First-principles data

Compound & System & Method & Remark & Result \\
\hline
borophosphosilicate glass (Si28B6P4O75, B:P:Si = 3:2:14) & reaction B-O + CH3OH → B-OCH3 + H-O of one molecule with one B-O bond, single bond site chosen for a low-lying transition state (B–O, 1.37 Å), B attacked with 3 O bonded, O leaving with 1 B and 1 Si bonded at 125° to the bond, in the final (product) state & r2SCAN+rVV10 & the glass is a bond-switching model & Bader charge on the attacked B atom 2.42 e; AIM charge on the departing oxygen atom -1.46 e; AIM charge on the oxygen atom from the reactant molecule -1.39 e; Bader effective charge of the H atom that undergoes transfer 0.65 e \\
amorphous SiBCN network in which 8% of the atoms are hydrogen (simulation cell Si28B24N54C8H10) & reaction B-N + CH3OH → B-OCH3 + H-N of one molecule with one B-N bond, at one 1.46 Å bond picked for a low transition state, with the attacked B bonded to 2 N and 1 C, and the leaving N to 1 B and 2 Si at angles of 109° and 114° to the bond, at the transition state & r2SCAN+rVV10 & the glass is a bond-switching model; the attacked bond doesn't fully break & Bader charge on the attacked B atom 2.15 e; AIM charge on the departing nitrogen atom -2.20 e; AIM charge on the oxygen atom from the reactant molecule -1.28 e; Bader effective charge of the H atom that undergoes transfer 0.57 e \\